First-principles data

| compound | system | method | ΔS$_{TS}$ (298 K, 1 bar, singlet, step 2 of 2, vs. separated reactants) [J/(mol K)] | zero-point vibrational energy (ZPVE) of the transition state relative to the separated reactants for singlet step 2 of 2 [kJ mol⁻¹] |
|---|---|---|---|---|
| the gas-phase ligand exchange Cu(iPr-amd) + AlCl3 → CuCl + Al(iPr-amd)Cl2 | iPr-amd: N,N'-diisopropylacetamidinate | ωB97X-D3(BJ) | -207.8 | 6.5 |